Computed values

r2SCAN gives TaN (P-62m, #189) (ε structure, uniaxial tensile stress in the [0001] direction) (remark: past the first instability in r2SCAN) a deformation energy ΔE at 35% strain in tension of 1298.6 meV atom⁻¹, a deformation energy ΔE at 37.5% strain in tension of 1425.7 meV atom⁻¹ and a deformation energy ΔE at 40% strain in tension of 1550.4 meV atom⁻¹.
r2SCAN predicts that PtAl2 (Fm-3m) (fluorite-type structure, in shear on (001) along [110], other stresses relaxed) has a stored elastic energy under 1.4% shear deformation of 0.5 meV atom⁻¹, a stored elastic energy under 3.5% shear deformation of 3.2 meV atom⁻¹ and a stored elastic energy under 7% shear deformation of 12.7 meV atom⁻¹.
r2SCAN predicts that NaCl (Fm-3m, #225) ((001)[110] shear loading, all other σ_ij = 0) has a stored elastic energy under 1.4% shear deformation of 0.2 meV atom⁻¹, a stored elastic energy under 3.5% shear deformation of 1.2 meV atom⁻¹, a stored elastic energy under 7% shear deformation of 4.6 meV atom⁻¹, a stored elastic energy under 10.5% shear deformation of 10.3 meV atom⁻¹, a stored elastic energy under 14% shear deformation of 18.2 meV atom⁻¹ and a stored elastic energy under 17.5% shear deformation of 28.0 meV atom⁻¹.
r2SCAN gives TaC (Fm-3m, #225) ((110)[1-10] shear loading, all other σ_ij = 0) a stored elastic energy under 1.4% shear deformation of 2.3 meV atom⁻¹, a stored elastic energy under 3.5% shear deformation of 13.7 meV atom⁻¹ and a stored elastic energy under 7% shear deformation of 51.7 meV atom⁻¹.
r2SCAN gives Ru (Fm-3m) (in tension along [211], other stresses relaxed) (remark: past the first instability in r2SCAN) a deformation energy ΔE at 20% strain in tension of 524.5 meV atom⁻¹, a deformation energy ΔE at 21.2% strain in tension of 570.2 meV atom⁻¹ and a deformation energy ΔE at 22.5% strain in tension of 614.3 meV atom⁻¹.
r2SCAN predicts that an ordered alloy with Hf substituting for 1 of 16 Mo atoms in Mo (Im-3m, #229) (Mo15Hf cell in Pm-3m, no net charge, uniaxial-stress tension in [100], other stress components zero) has a deformation energy ΔE at 13.4% strain in tension of 240.5 meV atom⁻¹, a deformation energy ΔE at 15% strain in tension of 284.6 meV atom⁻¹ and a deformation energy ΔE at 17.5% strain in tension of 349.5 meV atom⁻¹.
r2SCAN predicts that GeTe (R3m, #160) (polar rhombohedral structure, in compression along [0001], other stresses relaxed) has an elastic strain energy per atom under a compressive strain of 0.8% of 0.1 meV atom⁻¹, an elastic strain energy per atom under a compressive strain of 2% of 0.8 meV atom⁻¹, an elastic strain energy per atom under a compressive strain of 4% of 4.0 meV atom⁻¹ and an elastic strain energy per atom under a compressive strain of 6% of 9.9 meV atom⁻¹.
r2SCAN predicts that CoAl (Pm-3m, #221) ((110) equi-biaxial tensile straining with free Poisson relaxation perpendicular to the plane) (remark: run without spin, though a magnetic state lies lower at the highest stress) has a strain energy at 0.8% biaxial strain of 1.8 meV atom⁻¹, a strain energy at 2% biaxial strain of 11.5 meV atom⁻¹, a strain energy at 4% biaxial strain of 43.4 meV atom⁻¹, a strain energy at 6% biaxial strain of 91.7 meV atom⁻¹, a strain energy at 8% biaxial strain of 152.3 meV atom⁻¹ and a strain energy at 10% biaxial strain of 222.1 meV atom⁻¹.
r2SCAN gives CdTe (F-43m, #216) (under uniaxial strain perpendicular to (111), in-plane lattice parameters fixed) a deformation energy ΔE at 1.2% strain in tension of 1.0 meV atom⁻¹, a deformation energy ΔE at 3% strain in tension of 6.4 meV atom⁻¹, a deformation energy ΔE at 6% strain in tension of 24.9 meV atom⁻¹, a deformation energy ΔE at 9% strain in tension of 53.7 meV atom⁻¹, a deformation energy ΔE at 12% strain in tension of 90.1 meV atom⁻¹ and a deformation energy ΔE at 13.5% strain in tension of 109.9 meV atom⁻¹.
r2SCAN predicts that InAs (F-43m, #216) ((100) equi-biaxial tensile straining with free Poisson relaxation perpendicular to the plane) has a strain energy at 12% biaxial strain of 152.4 meV atom⁻¹, a strain energy at 14% biaxial strain of 198.5 meV atom⁻¹, a strain energy at 16% biaxial strain of 248.4 meV atom⁻¹, a strain energy at 18% biaxial strain of 300.8 meV atom⁻¹, a strain energy at 20% biaxial strain of 353.7 meV atom⁻¹ and a strain energy at 21% biaxial strain of 380.0 meV atom⁻¹.
r2SCAN gives ZrN (Fm-3m, #225) (stretched along [111], otherwise unconstrained) (remark: past the first instability in r2SCAN) a deformation energy ΔE at 20% strain in tension of 452.0 meV atom⁻¹, a deformation energy ΔE at 22.5% strain in tension of 564.2 meV atom⁻¹, a deformation energy ΔE at 25% strain in tension of 686.4 meV atom⁻¹, a deformation energy ΔE at 27.5% strain in tension of 817.4 meV atom⁻¹, a deformation energy ΔE at 30% strain in tension of 956.3 meV atom⁻¹ and a deformation energy ΔE at 32.5% strain in tension of 1102.2 meV atom⁻¹.
r2SCAN gives ZrO2 (P21/c, #14) (tensile loading ∥ [001], lateral and shear stresses relaxed, baddeleyite structure, a < b < c, monoclinic angle β = 99°) (remark: past the peak, where the crystal may have given way) a deformation energy ΔE at 8.4% strain in tension of 54.7 meV atom⁻¹.
r2SCAN predicts that NbAl3 (I4/mmm) (D022 structure, in biaxial tension in (110), equal strains in the plane, free along its normal) has a strain energy at 12% biaxial strain of 358.5 meV atom⁻¹.
r2SCAN predicts that NiAl (Pm-3m, #221) (under uniaxial strain perpendicular to (110), in-plane lattice parameters fixed) (remark: past the first instability in r2SCAN) has a deformation energy ΔE at 12% strain in tension of 129.9 meV atom⁻¹, a deformation energy ΔE at 15% strain in tension of 188.8 meV atom⁻¹, a deformation energy ΔE at 18% strain in tension of 252.5 meV atom⁻¹, a deformation energy ΔE at 21% strain in tension of 318.7 meV atom⁻¹, a deformation energy ΔE at 24% strain in tension of 385.3 meV atom⁻¹ and a deformation energy ΔE at 27% strain in tension of 450.6 meV atom⁻¹.
r2SCAN gives RuSi (Pm-3m, #221) ((110)[1-10] shear loading, all other σ_ij = 0) (remark: past the first instability in r2SCAN) a stored elastic energy under 14% shear deformation of 135.9 meV atom⁻¹, a stored elastic energy under 15.9% shear deformation of 167.7 meV atom⁻¹, a stored elastic energy under 17.5% shear deformation of 192.9 meV atom⁻¹, a stored elastic energy under 19.2% shear deformation of 220.2 meV atom⁻¹ and a stored elastic energy under 21% shear deformation of 246.6 meV atom⁻¹.
r2SCAN gives RhAl (Pm-3m, #221) (stretched along [111], otherwise unconstrained) a deformation energy ΔE at 1% strain in tension of 1.2 meV atom⁻¹, a deformation energy ΔE at 2.5% strain in tension of 7.3 meV atom⁻¹, a deformation energy ΔE at 5% strain in tension of 26.5 meV atom⁻¹, a deformation energy ΔE at 7.5% strain in tension of 54.4 meV atom⁻¹, a deformation energy ΔE at 10% strain in tension of 88.5 meV atom⁻¹ and a deformation energy ΔE at 12.5% strain in tension of 127.0 meV atom⁻¹.